Simulation summary

The (1 0 0) facet of MgB₂C₂ (Pnnm) was studied in RPBE, where its RPBE-calculated carbon adsorption energy ΔE_C* equals 3.99 eV.
Within HSE06+D3, CaH2 (P-3m1) is found to have a calculated direct band gap of 2.91 eV, a ρ_calc of 1.65 g cm⁻³ and an energy relative to the most stable decomposition products of 244 meV/atom. In experiments on CaH2 (orthorhombic, Pnma), the density is 1.9 g/cm³ (calculated from unit cell).
Within r2SCAN+rVV10, averaged at 300 K, GaAsO₄ (gallium(III) arsenate) (P2₁/c) is found to have an avg. mh* of 1.48 m₀.
The (1 0 1) facet of LiBC (lithium borocarbide) (I4₁md) was studied in r2SCAN meta-GGA, where its surface energy per unit area equals 1.2 J m⁻².
Within r2SCAN+rVV10, the (1 0 0) facet of Al₃SbP₂ (Cmc2₁) is found to have a surface energy per unit area of 0.9 J m⁻².
The (001) surface of ZrTa2N (P4/nmm) was studied in r2SCAN meta-GGA, where its surface energy per unit area equals 1.9 J m⁻².
The (0 0 1) facet of NaTi₉Ta₄NS₂₅ (P1) was studied in r2SCAN meta-GGA, where its surface energy per unit area equals 0.1 J m⁻².
Within r2SCAN meta-GGA, the (1 1 2) facet of Zr₂Mn₂FeAl (Cmcm) is found to have an E_vac − EF of 3.5 eV.